reaction Ir(C2H4)2(Cp)* → Ir(cyclo[CCHCHCHCH])(C2H4)2* + H* on Ir(111) precovered with 5.6 CO per nm², 1.61 nm² cell
functional: harmonic transition-state theory on rev-vdW-DF2
remark: this method missed its lab check on clean surfaces' barriers; any barrier to entering the layer is left out; may be too fast, as any rise to the separated fragments isn't counted
log10(sr) at 300 °C, with sr the reactive sticking coefficient without blocking by the layer: -0.1

reaction Ru(CH2CHCHCH2)(PhEt)* → Ru(PhEt)* + CH2CHCHCH2* on Ru(0001) precovered with 7.5 NH per nm², 1.59 nm² cell, PhEt: ethylbenzene
functional: harmonic transition-state theory on rev-vdW-DF2
remark: this method missed its lab check on clean surfaces' barriers; the layer has a lower arrangement that the search missed; the barrier may be far too high, as the path may not begin at the reactant's lowest pose; a lower path may have been missed; only an estimate, as no saddle converged; may be too fast, as any rise to the separated fragments isn't counted
log10(sr) at 300 °C, with sr the reactive sticking coefficient without blocking by the layer: -4.9

the reaction HCOOH* → COOH* + H* on Mo(110) precovered with 2.3 acac per nm², 1.75 nm² cell, acac: acetylacetonate
functional: harmonic transition-state theory on r²SCAN+rVV10//rev-vdW-DF2
remark: the same calculation in rev-vdW-DF2 missed its lab check on clean surfaces' barriers; the layer has a lower arrangement that the search missed; any barrier to entering the layer is left out; the saddle is mainly another motion than the bond's breaking
log10(sr) at 300 °C, with sr the reactive sticking coefficient without blocking by the layer: 0.0

MoOCl4* dissociation to MoOCl3* + Cl* over Cl-precovered (6.5 nm⁻²), Si-terminated tetragonal MoSi2(112), 1.24 nm² cell
functional: harmonic transition-state theory on RPBE//rev-vdW-DF2
remark: the saddle has no imaginary mode on a rigid slab; the surface itself rearranges; the layer rearranges into a higher form than its reference, and a lower one may exist; may include a further rebuilding of the surface; any barrier to entering the layer is left out; may be too fast, as any rise to the separated fragments isn't counted
log10(sr) at 300 °C, with sr the reactive sticking coefficient without blocking by the layer: -29.4

the reaction HCHO* → CH2* + O* on Rh(111) precovered with 3.0 CH2CHCH2 per nm², 1.01 nm² cell
functional: harmonic transition-state theory on RPBE//rev-vdW-DF2
remark: any barrier to entering the layer is left out
log10(sr) at 300 °C, with sr the reactive sticking coefficient without blocking by the layer: -14.0

reaction SiH3N(CH3)2* → N(CH3)2* + SiH3* on Ni/Si-terminated NiSi(111) precovered with 2.6 PF3 per nm², 1.16 nm² cell
functional: harmonic transition-state theory on RPBE//rev-vdW-DF2
remark: the saddle has no imaginary mode on a rigid slab; the layer rearranges into a higher form than its reference, and a lower one may exist; may be too fast, as any rise to the separated fragments isn't counted
log10(sr) at 300 °C, with sr the reactive sticking coefficient without blocking by the layer: -10.5

elementary step Si3H8* → SiH3SiHSiH3* + H* on TaSi2(10-12) (Si termination) with N(CH3)2 pre-adsorbed at 3.9 per nm², 1.53 nm² cell
functional: harmonic transition-state theory on optB88-vdW//rev-vdW-DF2
remark: the same calculation in rev-vdW-DF2 missed its lab check on clean surfaces' barriers; the saddle has no imaginary mode on a rigid slab; the layer rearranges into a higher form than its reference, and a lower one may exist; the saddle is mainly another motion than the bond's breaking
log10(sr) at 300 °C, with sr the reactive sticking coefficient without blocking by the layer: -12.3

the reaction Co(iPr-amd)2* → Co(iPr-amd)* + iPr-amd* on Si-terminated CoSi2(111) precovered with 4.0 I per nm², 1.49 nm² cell, iPr-amd: N,N'-diisopropylacetamidinate
functional: harmonic transition-state theory on rev-vdW-DF2
remark: this method missed its lab check on clean surfaces' barriers; a lower path may have been missed; any barrier to entering the layer is left out; may be too fast, as any rise to the separated fragments isn't counted
log10(sr) at 300 °C, with sr the reactive sticking coefficient without blocking by the layer: -9.6

reaction Si3H8* → SiH3SiH2SiH2* + H* on Si-terminated PtSi(011) (axes b < a < c) precovered with 3.8 CH3 per nm², 1.58 nm² cell
functional: harmonic transition-state theory on RPBE//rev-vdW-DF2
remark: any barrier to entering the layer is left out
log10(sr) at 300 °C, with sr the reactive sticking coefficient without blocking by the layer: -14.2

reaction Sc(acac)3* → Sc(CH3C(O)CHC(CH2)O)(acac)2* + H* on Al/Sc-terminated Al3Sc(111) precovered with 15.3 Al per nm², 2.03 nm² cell, acac: acetylacetonate
functional: harmonic transition-state theory on optB88-vdW//rev-vdW-DF2
remark: the same calculation in rev-vdW-DF2 missed its lab check on clean surfaces' barriers; the surface itself rearranges; the layer rearranges into a higher form than its reference, and a lower one may exist; may be too fast, as any rise to the separated fragments isn't counted
log10 of the probability of reaction per surface impingement from the gas at 300 °C: 0.0

the reaction Si3H8* → SiH3SiHSiH3* + H* on Ru/Si-terminated CsCl-type RuSi(110) precovered with 3.1 PF3 per nm², 0.97 nm² cell
functional: harmonic transition-state theory on RPBE//rev-vdW-DF2
log10(sr) at 300 °C, with sr the reactive sticking coefficient without blocking by the layer: -7.8

the reaction SiHCl3* → SiHCl2* + Cl* on Co/Si-terminated CoSi(100) precovered with 3.4 CH2CHCH2 per nm², 1.17 nm² cell
functional: harmonic transition-state theory on rev-vdW-DF2
remark: this method missed its lab check on clean surfaces' barriers; the barrier may be too high, as the path starts above the reactants' lowest state; the layer rearranges into a higher form than its reference, and a lower one may exist; the barrier may be too low, as DFT didn't follow the whole path
log10(sr) at 300 °C, with sr the reactive sticking coefficient without blocking by the layer: -3.8

reaction Al(CH3)2Cl* → Al(CH3)Cl* + CH3* on Al/Ni-terminated NiAl(110) precovered with 3.2 PF3 per nm², 0.94 nm² cell
functional: harmonic transition-state theory on r²SCAN+rVV10//rev-vdW-DF2
remark: the same calculation in rev-vdW-DF2 missed its lab check on clean surfaces' barriers; may be too fast, as any rise to the separated fragments isn't counted
log10(sr) at 300 °C, with sr the reactive sticking coefficient without blocking by the layer: -0.1

the reaction AlI3* → AlI2* + I* on Al/Ir-terminated IrAl(110) precovered with 4.9 I per nm², 1.02 nm² cell
functional: harmonic transition-state theory on RPBE//rev-vdW-DF2
remark: any barrier to entering the layer is left out; may be too fast, as any rise to the separated fragments isn't counted
log10(sr) at 300 °C, with sr the reactive sticking coefficient without blocking by the layer: -19.7

the reaction Al(C2H5)3* → Al(C2H5)2* + C2H5* on Al-terminated γ-TiAl(110) precovered with 6.6 C2H5 per nm², 1.37 nm² cell
functional: harmonic transition-state theory on RPBE//rev-vdW-DF2
remark: the barrier may be too high, as the path starts above the reactants' lowest state; the saddle has no imaginary mode on a rigid slab; the surface itself rearranges; the layer rearranges into a higher form than its reference, and a lower one may exist; may include a further rebuilding of the surface; may be too fast, as any rise to the separated fragments isn't counted
log10(sr) at 300 °C, with sr the reactive sticking coefficient without blocking by the layer: -58.5